DFT results

According to r²SCAN+rVV10, a Cl atom (in Cl2Hf; bonded to Hf) of the adsorbed product of the step HfCl3* → HfCl2* + Cl* (earlier: HfCl4 dissociates at its bond to Cl) on HfO2(-111) (monoclinic, clean surface) (θ = 0.76 nm⁻²) (remark: the product may have lower forms) has an internuclear distance of the chlorine-hafnium bond of 2.33 Å and a vertical position with respect to the top non-H surface atom prior to adsorption of 3.3 Å.

At the r²SCAN+rVV10 level, a Cl atom (in Cl3Hf; bonded to Hf; accepting an H bond from O; one of 3 alike) of the adsorbed product of the step O-H* + HfCl4 → O-HfCl3* + HCl on low-cristobalite SiO2 (101) facet terminated by single silanols at 4.9/nm² (θ = 0.61 nm⁻²) (remark: the product may have lower forms) shows an internuclear distance of the chlorine-hafnium bond of 2.38 Å, a H···A distance as acceptor A in O–H···A of 2.27 Å and a vertical position with respect to the top non-H surface atom prior to adsorption of 1.5 Å.